DFT results

With optB88-vdW//rev-vdW-DF2, we obtain for the reaction of adsorbed Hf(NH<sub>2</sub>)Br<sub>4</sub> to give adsorbed Hf(HBr)(NH)Br<sub>3</sub> on a slab of HfN(100) terminated by Hf/N (remark: this method puts whole depositions too far uphill) a reaction energy (each species adsorbed separately) of 1.70 eV.
With r²SCAN+rVV10//rev-vdW-DF2, we obtain for the reaction H2* + Cl* → HCl* + H* on Si-terminated PtSi(011) (axes b < a < c) precovered with 6.3 Cl per nm² (1.58 nm² cell) (remark: not checked against measurements; the layer rearranges into a higher form than its reference, and a lower one may exist; the surface itself rearranges) a reaction energy (each species adsorbed separately) of -0.08 eV.
Calculations on bond scission in Mo(NH<sub>3</sub>)I<sub>2</sub>* to give MoI<sub>2</sub>* and NH<sub>3</sub>* on a β-Mo<sub>2</sub>N(001) slab terminated by Mo and N atoms with RPBE//rev-vdW-DF2 (remark: this method puts whole depositions too far uphill; the program warned about an electronic state) yield a reaction energy (each species adsorbed separately) of -0.04 eV.
With RPBE//rev-vdW-DF2, we obtain for the reaction Mo(cyclo[CCHCHCHCH])(Cp)* → Mo(Cp)* + cyclo[CCHCHCHCH]* on Si-terminated Mo5Si3(110) (remark: this method puts whole depositions too far uphill) a reaction energy (each species adsorbed separately) of -0.11 eV.
With HSE06-D3(BJ)//r²SCAN+rVV10, we obtain for the reaction O-H* + O-Sn(NMe2)3* → (O)2Sn(NMe2)2* + HNMe2 (later ligand exchange; following O-H* + Sn(NMe2)4 → O-Sn(NMe2)3* + HNMe2; the grafted Sn is bonded to two O of the surface) on hydroxylated HfO<sub>2</sub> (monoclinic) (-111), 2.3 terminal + 2.3 bridging OH/nm^2 (1.31 nm² cell) (remark: not checked against measurements) a reaction energy (to the separated products, at the best site found) of 1.70 eV and a reaction energy (to the adsorbed products, before desorption) of 0.81 eV.
With rev-vdW-DF2//r²SCAN+rVV10, we obtain for the ligand transfer F* + AlCl(CH3)2 → CH3* + AlFCl(CH3), which hands CH3 to a top Y atom (originally bonded to 3 O and 3 F) on fluorinated bixbyite Y2O3(111), with 3.1 F per nm² (1.94 nm² cell) (remark: not checked against measurements; the ligand ends on another atom) a reaction energy (from the separated reactants to the separated products) of 0.92 eV.
Calculations on the reaction Zr(MeCp)(CH3)* → Zr(CH3)* + (MeCp)* on Al-terminated D023-ZrAl3(110) with RPBE//rev-vdW-DF2 (remark: this method puts whole depositions too far uphill) yield a reaction energy (each species adsorbed separately) of 1.26 eV.
With r²SCAN+rVV10//rev-vdW-DF2, we obtain for the surface step Si<sub>3</sub>H<sub>8</sub>* → SiH<sub>3</sub>SiH<sub>2</sub>* + SiH<sub>3</sub>* on Si-terminated C54-TiSi<sub>2</sub>(111) with a preadsorbed N(CH<sub>3</sub>)<sub>2</sub> coverage of 3.7 nm⁻² (1.36 nm² cell) (remark: not checked against measurements; an adsorbed state may be short-lived; it may split as it lands) a reaction energy (each species adsorbed separately) of -0.08 eV.
Calculations on the reaction Si-O + HCl → Si-Cl + H-O of one molecule with one Si-O bond in Zn<sub>2</sub>SiO<sub>4</sub> (amorphous) (lowest found in a search over such bonds) with r²SCAN+rVV10 (remark: this method missed its lab check on reaction energies; a learned potential made the glass; the search is unsure in glasses with a metal) yield a reaction energy (from the free gas and the empty glass, negative if favourable) of -0.48 eV.
Calculations on the reaction N2O* → NO* + N* on Ru(0001) precovered with 2.5 acac per nm² (1.59 nm² cell, acac: acetylacetonate) with RPBE//rev-vdW-DF2 (remark: not checked against measurements) yield a reaction energy (each species adsorbed separately) of -1.96 eV.
Calculations on the ligand transfer F* + SiHCl3 → Cl* + SiHFCl2, which hands Cl to a top Zn atom (originally bonded to 4 F and 1 O) on surface-fluorinated wurtzite ZnO(10-10), θ(F) = 11.9 nm⁻² (1.34 nm² cell) with r²SCAN+rVV10 (remark: not checked against measurements; the ligand ends on another atom; the surface is metastable, as it has a lower form) yield a reaction energy (from the most strongly bound state found to the separated products) of 0.58 eV.
With ωB97M-V//r²SCAN+rVV10, we obtain for the reaction O-H* + O-TiI3* → (O)2TiI2* + HI (later ligand exchange; following O-H* + TiI4 → O-TiI3* + HI; the grafted Ti is bonded to one O and one OH of the surface) on OH-terminated amorphous SiO<sub>2</sub> (4.1 OH/nm²) (1.45 nm² cell) (remark: not checked against measurements; one patch of a glass that a learned potential made) a reaction energy (to the separated products) of 0.36 eV, a reaction energy (to the adsorbed products, before desorption) of 0.14 eV and a desorption energy of the gaseous product of 0.22 eV.